Within HSE06 ΔSCF on r2SCAN+rVV10 geometries, an O atom (in CH4InO; bonded to H and In; accepting an H bond from O) of the adsorbed product of the step O-InMe2* + H2O → O-InMe(OH)* + CH4 (earlier: InMe3 binds at O-H and loses Me as CH4) on (101) surface of α-cristobalite SiO2 with a single-silanol density of 4.9 nm⁻² (adsorption density 0.61 nm⁻²) (remark: not checked against measurements; the product may have lower forms) is found to have an O 1s binding energy shift relative to O bonded to 2 H in gas-phase H2O of -2.56 eV.
Within LAK ΔSCF on r2SCAN geometries, an O atom (of a hydroxyl; neighbours Ga at 1.87 Å (which has 4 O), In at 2.22 Å (6 O); H at 0.980 Å; 0.98 Å from the defect) at interstitial H (charge +1; as a hydroxyl; nearest metals Ga at 2.4 Å, In at 2.7 Å, Ga at 2.8 Å, Zn at 2.9 Å and Ga at 2.9 Å) in low-density amorphous InGaZnO4 (5.53 g/cm³) (remark: a learned potential made the glass; without the cell's charged background, about 0.2 eV higher per unit of positive charge) is found to have a core-electron binding energy shift ΔCEBE of O 1s from the O mean in the defect-free film of 1.89 eV.
An O atom (of a hydroxyl; neighbours Ga at 1.94 Å (which has 5 O); H at 0.971 Å; 0.97 Å from the defect) at interstitial H (charge -1; as a hydroxyl; nearest metals Ga at 2.6 Å, Ga at 2.6 Å, Ga at 2.8 Å, Ga at 2.9 Å and Ga at 3.1 Å) in amorphous Ga2O3 was studied in HSE06 ΔSCF on r2SCAN geometries (remark: a learned potential made the glass; metals trap two of the electrons, and in HSE06 such forms are almost never as stable as charge +1; includes a lasting rearrangement of the glass; without the cell's charged background, about 0.2 eV higher per unit of positive charge), where its core-electron binding energy shift ΔCEBE of O 1s from the O mean in the defect-free film equals 0.37 eV.
An O atom (bonded to 3 Hf at 2.03 to 2.06 Å; 4.8 Å into the amorphous HfO2 from the SiO2/HfO2 interface nearest the channel's lower face) in a stack of dielectric stack of HfO2 on nitrided SiO2 on the (001) surface of silicon was studied in PBEsol ΔSCF on HSE06 geometries (remark: atoms' shifts narrowly missed their lab check; one small model of the interface; a final state kept from drawing electrons into an empty level; includes this model's interface dipole), where its O 1s core-level shift (CLS) from the average BE inside the amorphous SiO2 covering the channel's upper face equals -1.51 eV, its O 1s initial-state shift with respect to the average binding energy in the interior of the amorphous SiO2 on top of the channel equals -0.39 eV and its screening contribution to the O 1s binding-energy shift, referenced to the average inside the amorphous SiO2 on top of the channel equals -1.12 eV.
Within HSE06 ΔSCF on r2SCAN geometries, an O atom (neighbours Zn at 2.02 Å (which has 4 O), Zn at 2.06 Å (4 O), Zn at 2.08 Å (4 O), In at 2.13 Å (5 O); 2.32 Å from the defect) at an O vacancy (charge +2; the missing O was bonded to 3 In and 2 Zn; nearest metals Zn at 2.2 Å, In at 2.4 Å, In at 2.4 Å, Zn at 2.4 Å and In at 2.6 Å) in amorphous In-Zn oxide (In:Zn = 1:2) (remark: not checked against measurements; a learned potential made the glass; without the cell's charged background, about 0.2 eV higher per unit of positive charge) is found to have a core-electron binding energy shift ΔCEBE of O 1s from the O mean in the defect-free film of 0.55 eV.
An O atom (bonded to H and C; donating an H bond to O) of intact adsorbed hexafluoroacetylacetone (enol) on O(2×2)/Ru(0001) surface with hcp-site O at 1/4 ML coverage (adsorption density 0.99 nm⁻²) was studied in RPBE ΔSCF on r2SCAN+rVV10 geometries (remark: not checked against measurements), where its core-level O 1s binding-energy shift (relative to O bonded to H and C in gaseous Hhfac, after adding the adsorbate-free surface's work function) equals -2.26 eV.
The mean line of the regular O atoms inside the amorphous SiO2 in a stack of simulation model 2 of a non-crystalline HfO2 layer over non-crystalline SiO2 was studied in PBEsol ΔSCF on HSE06 geometries (remark: one small model of the interface; includes this model's interface dipole), where its O 1s core-level shift with respect to the mean binding energy in the a-HfO2 interior equals 1.84 eV.
An O atom (neighbours In at 2.07 Å (which has 4 O), In at 2.11 Å (5 O), In at 2.17 Å (6 O); 2.59 Å from the defect) at an O vacancy holding one H (charge +1; as H on metal; the missing O was bonded to 3 In; nearest metals In at 1.9 Å, In at 2.3 Å, In at 2.4 Å, In at 3.4 Å and In at 4.0 Å) in amorphous In2O3 was studied in LAK ΔSCF on r2SCAN geometries (remark: not checked against measurements; a learned potential made the glass; without the cell's charged background, about 0.2 eV higher per unit of positive charge), where its core-electron binding energy shift ΔCEBE of O 1s from the O mean in the defect-free film equals -0.04 eV.
An O atom (bonded to 1 Si at 1.61 Å and 1 Hf at 2.10 Å with an angle of 128°; 4.9 Å from the defect's centre; 0.7 Å into the amorphous SiO2 from the interface) at an O vacancy (charge 0; 0.4 Å into the orthorhombic Hf0.5Zr0.5O2 from the interface) in a stack of (100)-oriented orthorhombic Hf0.5Zr0.5O2 on amorphous SiO2 was studied in HSE06 ΔSCF (remark: atoms' shifts narrowly missed their lab check; one small model of the interface; the alloy is an ordered stand-in), where its EB(O 1s, with defect) − EB(O 1s, same atom without defect) equals 0.04 eV.
Within HSE06 ΔSCF on r2SCAN geometries, an O atom (neighbours Ga at 1.84 Å (which has 4 O), Zn at 2.00 Å (4 O), Zn at 2.03 Å (4 O), Zn at 2.04 Å (5 O)) in amorphous In-Ga-Zn-O (In:Ga:Zn = 1:3:6) (pristine, quenched model 1) (remark: not checked against measurements; a learned potential made the glass) is found to have a core-electron binding energy shift ΔCEBE of O 1s from the O mean in the defect-free film of 0.08 eV.
Within HSE06 ΔSCF, an O atom (bonded to 3 Si at 1.74 to 1.83 Å; 1.8 Å from the defect's centre; 6.1 Å into the amorphous SiO2 from the interface) at a Si dangling bond (backed by three O) (charge +1; 4.3 Å into the amorphous SiO2 from the interface) in a stack of SiO2 on Si(001) (model 4) (remark: atoms' shifts narrowly missed their lab check; one small model of the interface) is found to have an EB(O 1s, with defect) − EB(O 1s, same atom without defect) of 2.91 eV.
Within r2SCAN ΔSCF, a vacancy–Al defect pair (V_{O}–Al_{Zr}) in ordered Hf0.5Zr0.5O2 (Pc) (polar orthorhombic phase, Hf and Zr in alternate (001) planes, charge +1, on the O site with 2 Zr at 2.04 to 2.16 Å and 1 Hf at 2.13 Å, atom: O with 1 Al at 1.90 Å, 1 Zr at 2.10 Å and 1 Hf at 2.19 Å, 1.9 Å from the defect) (remark: such values missed their lab check) is found to have a ΔEB(O 1s) relative to the same site in the perfect lattice of 0.42 eV, an O 1s BE shift referenced to the mean over O sites in the pristine host of 0.20 eV, an initial-state contribution to the O 1s core-level shift relative to the same site in the perfect crystal of 0.33 eV and a core-hole screening component of the oxygen 1s XPS chemical shift vs. the same crystallographic site in the defect-free crystal of 0.09 eV.
Within r2SCAN ΔSCF, an O atom (neighbours Ga at 1.88 Å (which has 5 O), Zn at 1.95 Å (5 O), In at 2.06 Å (5 O)) in amorphous In-Ga-Zn-O (In:Ga:Zn = 2:1:1) (pristine, quenched model 2) (remark: not checked against measurements; a learned potential made the glass) is found to have a core-electron binding energy shift ΔCEBE of O 1s from the O mean in the defect-free film of -0.59 eV.
Within HSE06 ΔSCF, an O atom (bonded to 1 H at 1.00 Å and 2 Al at 1.80 to 1.82 Å; bonded to the added H; 2.9 Å into the amorphous Al2O3 from the interface) at interstitial H (charge +1; 2.2 Å into the amorphous Al2O3 from the interface) in a stack of bilayer of a-ZrO2 on top of a-Al2O3 (remark: atoms' shifts narrowly missed their lab check; one small model of the interface; includes a wider rearrangement of the stack) is found to have an EB(O 1s, with defect) − EB(O 1s, same atom without defect) of 1.98 eV.
An O atom (bonded to 2 Ga at 1.84 to 1.85 Å and 1 In at 2.37 Å; 1.9 Å from the defect's centre; 3.8 Å into the amorphous InGaZnO4 from the interface) at a Ga vacancy with added H (charge 0; 2.8 Å into the amorphous InGaZnO4 from the interface) in a stack of amorphous SiO2 on amorphous InGaZnO4 was studied in r2SCAN ΔSCF on HSE06 geometries (remark: atoms' shifts narrowly missed their lab check; one small model of the interface; includes a wider rearrangement of the stack), where its core-level shift (CLS) of O 1s from its mean binding energy inside the pristine (defect-free) amorphous InGaZnO4 equals -0.05 eV.
Within r2SCAN ΔSCF, an O atom (neighbours Ga at 1.93 Å (which has 4 O), Zn at 1.97 Å (4 O), In at 2.24 Å (5 O), In at 2.25 Å (4 O); 2.79 Å from the defect) at an O vacancy (charge 0; the missing O was bonded to 1 In and 2 Ga; nearest metals In at 1.1 Å, Ga at 1.5 Å, Ga at 3.2 Å, Ga at 3.3 Å and Ga at 3.4 Å) in amorphous In-Ga-Zn oxide (In:Ga:Zn = 1:4:1) (remark: not checked against measurements; a learned potential made the glass; includes a lasting rearrangement of the glass) is found to have a core-electron binding energy shift ΔCEBE of O 1s from the O mean in the defect-free film of 0.19 eV.